According to binary-encounter-Bethe (BEB) theory on G0W0 levels//ωB97X-D3(BJ), gaseous InMe2(OPh) (name: dimethyl(phenoxo)indium) (remark: this method missed its lab check) has a maximum total electron ionization cross section σ$_{max}$ of 27.2 Å².

At the binary-encounter-Bethe (BEB) theory on G0W0 levels//ωB97X-D3(BJ) level, gaseous MoF3Cl3 (name: trichlorotrifluoromolybdenum) (remark: not checked against measurements) shows a maximum total electron ionization cross section σ$_{max}$ of 17.3 Å² and an electron impact energy at maximum σ$_{ion}$ of 86 eV.

At the binary-encounter-Bethe (BEB) theory on G0W0 levels//ωB97X-D3(BJ) level, gaseous TaHF2 (name: difluorohydridotantalum) (remark: not checked against measurements; a ground state's spin is unsure) shows a maximum total electron ionization cross section σ$_{max}$ of 7.80 Å² and an electron impact energy at maximum σ$_{ion}$ of 85 eV.

At the binary-encounter-Bethe (BEB) theory on Hartree-Fock orbitals with an ωB97M-V threshold level, gaseous LaCl2(NiPr2) (name: dichloro(diisopropylamido)lanthanum) (remark: not checked against measurements) shows a maximum total electron ionization cross section σ$_{max}$ of 28.7 Å² and an electron impact energy at maximum σ$_{ion}$ of 74 eV.

At the binary-encounter-Bethe (BEB) theory on Hartree-Fock orbitals with an ωB97M-V threshold level, gaseous SiH(NHtBu) (name: (tert-butylamido)hydridosilicon) (remark: this method missed its lab check) shows a maximum total electron ionization cross section σ$_{max}$ of 16.5 Å².

According to binary-encounter-Bethe (BEB) theory on G0W0 levels//ωB97X-D3(BJ), gaseous AlEt (name: ethylaluminium) (remark: this method missed its lab check) has a maximum total electron ionization cross section σ$_{max}$ of 10.3 Å².

According to binary-encounter-Bethe (BEB) theory on G0W0 levels//ωB97X-D3(BJ), gaseous IrF3 (name: iridium trifluoride) (remark: not checked against measurements) has a maximum total electron ionization cross section σ$_{max}$ of 9.10 Å² and an electron impact energy at maximum σ$_{ion}$ of 102 eV.

At the binary-encounter-Bethe (BEB) theory on Hartree-Fock orbitals with an ωB97M-V threshold level, gaseous Ca(O2CH)2 (name: bis(formato)calcium) (remark: this method missed its lab check) shows a maximum total electron ionization cross section σ$_{max}$ of 11.0 Å².

According to binary-encounter-Bethe (BEB) theory on G0W0 levels//ωB97X-D3(BJ), gaseous LaH(vinyl)2 (name: hydridodivinyllanthanum) (remark: not checked against measurements) has a maximum total electron ionization cross section σ$_{max}$ of 18.2 Å² and an electron impact energy at maximum σ$_{ion}$ of 64 eV.

According to binary-encounter-Bethe (BEB) theory on G0W0 levels//ωB97X-D3(BJ), gaseous SiHCl2 (name: dichlorosilyl radical) (remark: this method missed its lab check) has a maximum total electron ionization cross section σ$_{max}$ of 10.4 Å².

According to binary-encounter-Bethe (BEB) theory on G0W0 levels//ωB97X-D3(BJ), gaseous TaCl5(NCMe) (name: (acetonitrile)pentachlorotantalum) (remark: not checked against measurements) has a maximum total electron ionization cross section σ$_{max}$ of 28.9 Å² and an electron impact energy at maximum σ$_{ion}$ of 69 eV.

At the binary-encounter-Bethe (BEB) theory on G0W0 levels//ωB97X-D3(BJ) level, gaseous NbF5(NHMe2) (name: (dimethylamine)pentafluoroniobium) (remark: not checked against measurements) shows a maximum total electron ionization cross section σ$_{max}$ of 17.7 Å² and an electron impact energy at maximum σ$_{ion}$ of 100 eV.

At the binary-encounter-Bethe (BEB) theory on G0W0 levels//ωB97X-D3(BJ) level, gaseous Ti(C5Me5)(OMe)2 (name: dimethoxo(pentamethylcyclopentadienyl)titanium) (remark: not checked against measurements) shows a maximum total electron ionization cross section σ$_{max}$ of 41.3 Å² and an electron impact energy at maximum σ$_{ion}$ of 74 eV.

At the binary-encounter-Bethe (BEB) theory on G0W0 levels//ωB97X-D3(BJ) level, gaseous VOBr (name: bromooxovanadium) (remark: not checked against measurements) shows a maximum total electron ionization cross section σ$_{max}$ of 9.67 Å² and an electron impact energy at maximum σ$_{ion}$ of 74 eV.

At the binary-encounter-Bethe (BEB) theory on G0W0 levels//ωB97X-D3(BJ) level, gaseous P(CF3)2 (name: bis(trifluoromethyl)phosphorus) (remark: this method missed its lab check) shows a maximum total electron ionization cross section σ$_{max}$ of 12.7 Å².

At the binary-encounter-Bethe (BEB) theory on G0W0 levels//ωB97X-D3(BJ) level, gaseous TiCl3I (name: trichloroiodotitanium) (remark: not checked against measurements) shows a maximum total electron ionization cross section σ$_{max}$ of 18.6 Å² and an electron impact energy at maximum σ$_{ion}$ of 66 eV.